Computed values

[r2SCAN+rVV10 on r2SCAN geometries] dimerized Si(100) (2×1) with a single Cl chemisorbed on every dimer atom, one impact of a neutral 35 eV Ar atom, incident along the normal, aimed at a point 0.1 Å from the highest Si atom, on a line that passes 0.75 Å from Cl 1.9 Å above the top and 0.10 Å from Si at the top, slab at 0 K (remark: not checked against measurements; one trajectory, not a mean): net energy change of the relaxed slab plus any departed species at rest, relative to the pristine slab and the free projectile = 4.71 eV
[r2SCAN] clean W(100), one impact of a neutral 15 eV He atom, incident along the normal, on a line that passes 1.16 Å from W at the top and 1.63 Å from W at the top, slab at 0 K (remark: not checked against measurements; one trajectory, not a mean; too near zero to tell its sign): net energy change of the relaxed slab plus any departed species at rest, relative to the pristine slab and the free projectile = 0.00 eV
[r2SCAN] rearranged form of amorphous Si3N4 with NH2 and NH, one impact of a neutral 25 eV Ar atom, incident along the normal, aimed at a point 0.1 Å from the highest Si atom, on a line that passes 0.60 Å from H 0.7 Å above the top and 0.66 Å from N at the top, slab at 0 K (remark: not checked against measurements; a longer run might end differently; one trajectory, not a mean; a learned potential made the glass): net energy change of the relaxed slab plus any departed species at rest, relative to the pristine slab and the free projectile = 3.47 eV
[RPBE on r2SCAN geometries] rearranged form of amorphous SiO2 with F, one impact of a neutral 5 eV F atom, incident along the normal, aimed at a point 0.1 Å from the highest Si atom, on a line that passes 0.89 Å from F 0.8 Å above the top and 0.10 Å from Si 0.4 Å below the top, slab at 0 K (remark: not checked against measurements; one trajectory, not a mean; a learned potential made the glass): lasting energy change (of the relaxed slab holding the F and whatever left it, at rest, over the untouched slab and the free projectile) = -1.28 eV